Simulation summary

| Compound | System | Functional | H–Cl separation for the bond created by the reaction [Å] | Bond order (Mayer) of the H–Cl bond formed on going from reactants to products |
|---|---|---|---|---|
| exit-channel complex of the protolysis WH(O)₂Cl(g) + H₂(g) → WH₂(O)₂(g) + HCl(g) | multiplicity = 1 | ωB97X-D3(BJ) | 1.29 | 0.94 |